| Compound | Symmetry | Case | Functional | Remark | Result |
|---|---|---|---|---|---|
| HfO2 | P42/nmc | Ir substituting for Hf, 1 in 8 | optB88-vdW | - | net spin moment of the cell 1 μB; largest spin moment on one atom 0.660 μB |
| Li3AlGa2O6 | Cm | (010) surface, 9.2 Å film | HSE | - | ionization energy 7.0 eV |
| In5Ga2P5As2 | Cm | Sn on the In site (Sn_In) (site 1 of 5), 1 in 15 | r²SCAN | - | lattice constant a 7.166 Å; lattice constant b 4.142 Å; lattice constant c 23.78 Å; mean distance from the doped site to its 4 nearest neighbours 2.585 Å; change in volume per atom 0.749 % |
| YZnIn2 | P4/mmm | Sc substituting for Y, 1 in 8 | HSE | - | substitution energy 0.4 eV |
| TiNbO4 | Pmma | - | GGA-PBEsol | - | density of states within about 0.4 eV of the Fermi level 0.547 states/eV per atom; spin polarisation near the Fermi level 15.74 %; largest spin moment on one atom 0.139 μB |
| LaPdSi | P213 | - | r²SCAN+SOC | - | density of states within about 0.4 eV of the Fermi level 0.507 states/eV per atom |
| potassium tetrabromoplatinate (K2PtBr4) | P4/mmm | Se on the Br site (Se_Br), 1 in 16 | r²SCANh | doubtful: the result may have an error that comes from the set-up or the analysis | largest spin moment on one atom 0.390 μB |
| SrCrMn2F8 | Cmmm | - | r²SCAN | not the ground state | formation energy -3.1 eV/atom |
| NiCu3 | P4/mmm | (110) surface, 3.5 Å film | r²SCAN+SOC | - | largest spin moment on one atom 0.692 μB; largest orbital moment on one atom, in size 0.069 μB |
| Zr2TiSn | P4/mmm | neutral Ti vacancy, 32-atom cell, from the pure elements | r²SCAN+SOC | - | formation energy 1.2 eV |
| YScInN3 | Pmmn | - | LDA | doubtful | hole mass (harmonic mean over directions) 0.555 m_e |
| FePt4Pd | P4/mmm | - | MACE-MPA-0 (machine-learned potential) | - | elastic constant C44 87.21 GPa; Poisson's ratio (Hill average) 0.354; longitudinal speed of sound in a polycrystal 4.362 km/s; transverse speed of sound in a polycrystal 2.071 km/s; elastic Debye temperature 280.6 K |
| CoPdNi | C2/m | (100) surface, 21.3 Å film | HISS | - | computed band gap 0.0 eV |
| SiSe2 | P21/c | Bi substituting for Si (site 1 of 2), 1 in 8 | MACE-MPA-0+D3(BJ) (machine-learned potential) | - | substitution energy 1.1 eV |
| Ti3Mn2 | P4/mmm | Re on the Mn site (Re_Mn) (site 1 of 2), 1 in 16 | BEEF-vdW | doubtful: it includes the strain energy of another functional's geometry | substitution energy 0.0 eV |
| CaYAuAg | F-43m | (110) surface, 10.1 Å film | HSE | doubtful: it includes the strain energy of another functional's geometry | surface energy 0.8 J/m2 |
| Y2NiGe2 | C2/m | - | rVV10 | doubtful: it includes the strain energy of another functional's geometry | formation energy -0.7 eV/atom |
| Mg2CdHgTe3Se | P1 | - | PET-OMAD-S (machine-learned potential) | - | bulk modulus 38 GPa |
| ordered TaW0.25Mo0.75 | Pmmm | neutral missing Mo atom (V_Mo) (site 2 of 2), 32-atom cell | GGA-PBEsol | - | density of states within about 0.4 eV of the Fermi level 0.802 states/eV per atom |
| NaTl2CrCl6 | P-3m1 | (10-10) surface, 17.9 Å film | r²SCAN | - | net magnetic moment 0.3 μB/atom |
| monoclinic InVO4 | C2/m | Au substituting for In (site 1 of 2), 1 in 4 | r²SCAN+D3(BJ) | - | substitution energy 6.1 eV |
| Sc2PtSn | - | (110) surface slab, about 9 Å thick (on the ordered crystal's own axes), with Y for the outermost Sc | MS-B86bl | - | density of states within about 0.2 eV of the Fermi level 0.322 states/eV per atom |
| Cu2GeSSe2 | Cmc21 | (100) surface, 11.5 Å film | GGA-PBEsol | - | surface energy 0.2 J/m2 |
| Hg2Zn2STe3 | Cm | (010) surface, 10.8 Å film | r²SCAN | - | ionization energy 5.4 eV |
| BaMgGe | P213 | - | r²SCAN | doubtful | mean electron effective mass 0.36 m_e |
| Ba2In5Al3 | P-4m2 | - | GGA-PBEsol | - | volume 27 Å³/atom |
| Zr2Pt4S6AsSe5 | P3m1 | middle pair | rVV10 | doubtful: the result may have an error that comes from the set-up or the analysis | interaction energy of the pair (negative for attraction) -0.048 eV |
| ordered HfSe0.5Te1.5 | Pm | two-dimensional (2D) nanosheet, 2 layers | HSE06+D3(BJ) | doubtful | computed band gap 0.3 eV |
| LaPtAlSi2 | I4mm | (100) surface, 13.0 Å film | HSE | - | work function 3.9 eV |
| chalcopyrite zinc tin arsenide | I-42d | Ta on the Sn site (Ta_Sn), 1 in 8 | GGA-PBEsol | - | net spin moment of the cell 0.926 μB; largest spin moment on one atom 0.438 μB |
| NiIr2Si2 | C2/m | - | r²SCAN | - | density of states within about 0.4 eV of the Fermi level 0.438 states/eV per atom; shear modulus (Hill average) 47.97 GPa; Young's modulus (Hill average) 134.6 GPa; Poisson's ratio (Hill average) 0.403; longitudinal speed of sound in a polycrystal 4.881 km/s; transverse speed of sound in a polycrystal 1.969 km/s |
| Ba6Ga5N | R-3c | neutral O interstitial (O_i), 24-atom cell | r²SCAN | doubtful: the average over energy may be far from the value at the Fermi level itself, and can even change the other way | density of states within about 0.4 eV of the Fermi level 0.343 states/eV per atom |